First-principles data

Task: estimate the PBEsol on HSE06 geometries result for the Si-H pair (Si_Ge–H_i) in diamond-cubic germanium (q = 0, S = 1/2, nearly C_3v, lattice parameters fixed at experimental values) (remark: this charge is never the stable one; probably depends on the cell's size).
Answer: total net spin on germanium atoms 0.92 electrons, total net spin on hydrogen atoms 0.03 electrons and total net spin on silicon atoms 0.05 electrons

Q: What does r2SCAN on HSE06 geometries give for the Ge-Ge pair (Ge_La–Ge_La) in hexagonal lanthanum(III) oxide (No. 164) (-1 charge state, S = 1/2, symmetry close to C1) (remark: this charge is never the stable one)?
A: The total net spin on germanium atoms is 0.49 electrons, the total net spin on lanthanum atoms is 0.05 electrons and the total net spin on oxygen atoms is 0.46 electrons.

Task: estimate the r2SCAN on HSE06 geometries result for Ge substituting for P in cubic indium(III) phosphide (No. 216) (0 charge state, S = 1/2, symmetry close to C1) (remark: sensitive to the k-mesh).
Answer: total net spin on germanium atoms 0.27 electrons, total net spin on indium atoms 0.15 electrons and total net spin on phosphorus atoms 0.58 electrons

Q: What does PBEsol on HSE06 geometries give for Ge on Y's site next to Zr on Y's site in cubic Y2O3 (Ia-3) (charge +1, spin 1/2, on the Y site with 6 O at a mean 2.28 Å and the Y site with 6 O at a mean 2.28 Å, about C1 symmetry) (remark: this charge is never the stable one)?
A: The total net spin on germanium atoms is 0.43 electrons, the total net spin on oxygen atoms is 0.52 electrons, the total net spin on yttrium atoms is 0.04 electrons and the total net spin on zirconium atoms is 0.01 electrons.

Task: estimate the HSE result for the Ge-Hf pair (Ge_Si–Hf_Si) in β-trisilicon tetranitride (-1 charge state, S = 1/2, symmetry close to C1) (remark: this charge is never the stable one).
Answer: total net spin on germanium atoms 0.00 electrons, total net spin on hafnium atoms 0.38 electrons, total net spin on nitrogen atoms 0.30 electrons and total net spin on silicon atoms 0.32 electrons